{"formula": "In2PAs", "sg": "P4/mmm", "case": "(110) surface, 13.9 Å film", "xc": "mBEEF", "remark": "doubtful: it includes the strain energy of another functional's geometry", "surface energy [J/m²]": 0.33}
{"formula": "ordered Hg0.5Zn0.5S0.5Se0.5", "sg": "Cm", "xc": "DFT-PBEsol", "bulk modulus K [GPa]": 61}
{"formula": "A15 Nb3Ir", "case": "Pb dopant on a Nb site, on 1 of 24 sublattice sites", "xc": "r²SCAN+SOC", "N(E) within ~0.4 eV of EF [states/eV per atom]": 0.657}
{"formula": "ZrVSe4", "sg": "P2/m", "xc": "r²SCAN+D3(BJ)", "cell volume per atom [Å³/atom]": 22.7}